First-principles data

formula; symmetry; functional; formation energy per atom [eV atom⁻¹]
triclinic Ti3Fe9O16; P-1; r2SCAN+U; -2.1